Computed values

amorphous In-Zn-O with In:Zn = 2:1, O atom (bonded to 3 In and 1 Zn; 3.31 Å from the defect) at an O vacancy holding one H (charge -1; as H on metal; the missing O was bonded to 3 In; nearest metals In at 1.9 Å, In at 2.0 Å, In at 2.7 Å, Zn at 3.0 Å and Zn at 3.1 Å); r2SCAN (remark: such values missed their lab check; a learned potential made the glass; it may ionize in a larger cell; metals trap two of the electrons, and in HSE06 such forms are almost never as stable as charge +1); nuclear quadrupole coupling constant C_Q of ¹⁷O: 3.12 MHz; quadrupolar asymmetry parameter ηQ: 0.51